Within rev-vdW-DF2, the band of the umbrella of CH3 bonded to Si (3 modes per cell) at the reacting site before the step O-H* + HfCl4 → O-HfCl3* + HCl on α-cristobalite SiO2(101) with 2.4 OSiMe3 and 2.4 OH per nm² (1.6 nm² cell) (remark: not checked against measurements; one of several forms of this termination) is found to have an IR intensity per cell from the dynamic dipole normal to the surface of 1.3 km/mol.